Er2Mn3Ru4B6 (R-3m); r²SCAN; bulk modulus B 158 GPa
CaAgSF (P4/nmm); r²SCAN; bulk modulus B 72 GPa
Mn5O8 (C2/m); r2SCAN+U; bulk modulus B 157 GPa
CsAgI2 (Cmcm); r²SCAN; bulk modulus B 15 GPa
BaMnO2 (P3121); r2SCAN+U; bulk modulus B 74 GPa
RbPO3 (P1); r²SCAN; bulk modulus B 24 GPa
Fe6Al9Ge (P4mm); r²SCAN; bulk modulus B 123 GPa
Li3FeN2 (Cmce); r²SCAN; bulk modulus B 96 GPa
Co3Ge7 (Im-3m); r²SCAN; bulk modulus B 139 GPa
Co5Ti7N6 (P4/mmm); r²SCAN; bulk modulus B 244 GPa
AgHg2InTe4 (Pmn21); r2SCAN+rVV10; bulk modulus B 43 GPa
LuNiO2 (P21/m); r2SCAN+U; bulk modulus B 135 GPa
Ni2O2·H2O (P-1); r2SCAN+U+rVV10; bulk modulus B 87 GPa
Cu2MoO5 (P21/c); r2SCAN+U; bulk modulus B 52 GPa
Co4Ni (P21/m); r²SCAN; bulk modulus B 227 GPa
Mg3MoN4 (Fmm2); r²SCAN; bulk modulus B 129 GPa